First-principles data

Within DD-r2SCAN, vanadium substituting for Ti in anatase (TiO<sub>2</sub>) (M<sub>tot</sub> = 0 μ_B at q = +1, M<sub>tot</sub> = 1 μ_B at q = 0) (remark: the carrier changes its orbital on the way; such barriers missed their lab check, and real ones can be far lower) is found to have a Marcus capture barrier (electron capture at charge +1) of 0.14 eV. Within r²SCAN, interstitial P in zinc-blende InP in F-43m (net spin 0 μB at charge +3 and 1 μB at charge +2) (remark: one charge is never the lowest (negative U); one vibration describes it poorly; such barriers missed their lab check, and real ones can be far lower) is found to have a Marcus capture barrier (electron capture at charge +3) of 0.07 eV, a classical capture barrier from the configuration-coordinate curves (hole capture at charge +2) of 0.19 eV and a Marcus capture barrier (hole capture at charge +2) of 0.15 eV. The (Zn<sub>In</sub>–V<sub>In</sub>) defect complex in bixbyite In<sub>2</sub>O<sub>3</sub> in Ia-3 (In sites with 6 O ligands, mean bond length 2.18 Å, and 6 O ligands, mean bond length 2.19 Å, net spin moment 0 μB when the charge is -2 and 1 μB when it is -3, metastable geometry at charge -2) was studied in DD-r2SCAN (remark: one charge is never the lowest (negative U); a lower electronic state was found; the pair isn't bound at some charges; one vibration describes it poorly; the host also self-traps holes; from an extrapolated curve; such barriers missed their lab check, and real ones can be far lower), where its Marcus capture barrier (hole capture at charge -3) equals 0.05 eV. N on Si's site next to interstitial C in diamond cubic Si in Fd-3m (net spin 0 μB at charge +1 and 1 μB at charge 0) was studied in r²SCAN (remark: other motions may carry the capture; the carrier changes its orbital on the way; such barriers missed their lab check, and real ones can be far lower), where its Marcus capture barrier (electron capture at charge +1) equals 0.25 eV. The point defect Cu<sub>Y</sub> in cubic Y<sub>2</sub>O<sub>3</sub> (Y site with 6 O ligands, mean bond length 2.28 Å, net spin moment 2 μB when the charge is 0 and 1 μB when it is -1, metastable geometry at charge 0) was studied in DD-r2SCAN (remark: the host also self-traps holes; such barriers missed their lab check, and real ones can be far lower), where its Marcus capture barrier (hole capture at charge -1) equals 0.09 eV. Within HISS, the (C<sub>O</sub>–H<sub>i</sub>) defect complex in alpha-Al<sub>2</sub>O<sub>3</sub> in R-3c (spin state with total moment 0 μB for defect charge +3 and 1 μB for defect charge +2, metastable form of the defect at charge +2) (remark: it has rearranged away from the named sites; one charge is never the lowest (negative U); the carrier changes its orbital on the way; one vibration describes it poorly; such barriers missed their lab check, and real ones can be far lower) is found to have a Marcus capture barrier (electron capture at charge +3) of 0.29 eV, a classical capture barrier from the configuration-coordinate curves (hole capture at charge +2) of 0.00 eV and a Marcus capture barrier (hole capture at charge +2) of 0.01 eV. The point defect Pd<sub>Ga</sub> in 3C-GaP (M<sub>tot</sub> = 2 μ_B at q = -1, M<sub>tot</sub> = 1 μ_B at q = -2) was studied in HSE06 (remark: the spin is unsure; such barriers missed their lab check, and real ones can be far lower), where its Marcus capture barrier (electron capture at charge -1) equals 0.61 eV and its Marcus capture barrier (hole capture at charge -2) equals 2.16 eV. Within HISS, the (N<sub>C</sub>–V<sub>C</sub>) defect complex in cubic diamond (C) (M<sub>tot</sub> = 0 μ_B at q = +1, M<sub>tot</sub> = 1 μ_B at q = 0) (remark: may be a broken-symmetry spin state; such barriers missed their lab check, and real ones can be far lower) is found to have a Marcus capture barrier (hole capture at charge 0) of 0.78 eV. Within HSE06, Si on C's site next to interstitial F in 4H-SiC in P63mc (on the quasi-cubic site of C, net spin 1 μB at charge +2 and 0 μB at charge +1, in a metastable form at charge +1) (remark: one charge is never the lowest (negative U); the carrier changes its orbital on the way; such barriers missed their lab check, and real ones can be far lower) is found to have a Marcus capture barrier (electron capture at charge +2) of 1.75 eV and a Marcus capture barrier (hole capture at charge +1) of 0.05 eV. Within r²SCAN, the point defect V<sub>O</sub> in rutile SnO<sub>2</sub> (M<sub>tot</sub> = 1 μ_B at q = +1, M<sub>tot</sub> = 0 μ_B at q = 0) (remark: from an extrapolated curve; such barriers missed their lab check, and real ones can be far lower) is found to have a Marcus capture barrier (electron capture at charge +1) of 0.08 eV and a Marcus capture barrier (hole capture at charge 0) of 0.21 eV. The (P<sub>Ge</sub>–V<sub>Ge</sub>) defect complex in diamond-cubic Ge in Fd-3m (M<sub>tot</sub> = 1 μ_B at q = 0, M<sub>tot</sub> = 0 μ_B at q = -1) was studied in DD-r2SCAN (remark: the spin is unsure; depends on the cell's size; such barriers missed their lab check, and real ones can be far lower), where its Marcus capture barrier (electron capture at charge 0) equals 0.66 eV and its Marcus capture barrier (hole capture at charge -1) equals 0.02 eV. The point defect N<sub>O</sub> in rutile GeO<sub>2</sub> (spin state with total moment 0 μB for defect charge +5 and 1 μB for defect charge +4, metastable form of the defect at charge +5) was studied in HISS (remark: it has rearranged away from the named sites; the same atoms are lower as another defect; an unsure charge correction; such barriers missed their lab check, and real ones can be far lower), where its Marcus capture barrier (electron capture at charge +5) equals 1.01 eV, its classical capture barrier from the configuration-coordinate curves (hole capture at charge +4) equals 0.22 eV and its Marcus capture barrier (hole capture at charge +4) equals 0.21 eV. Within HISS, the point defect Al<sub>As</sub> in zinc-blende AlAs in F-43m (M<sub>tot</sub> = 2 μ_B at q = 0, M<sub>tot</sub> = 1 μ_B at q = -1) (remark: such barriers missed their lab check, and real ones can be far lower) is found to have a Marcus capture barrier (electron capture at charge 0) of 0.36 eV and a Marcus capture barrier (hole capture at charge -1) of 0.87 eV. Y on Zr's site next to a vacancy of O in HfZrO4 in Pc (on the O site with 1 Hf + 2 Zr neighbours at a mean 2.11 Å, net spin 0 μB at charge +1 and 1 μB at charge 0) was studied in HISS (remark: the host also self-traps holes; such barriers missed their lab check, and real ones can be far lower), where its Marcus capture barrier (hole capture at charge 0) equals 2.09 eV.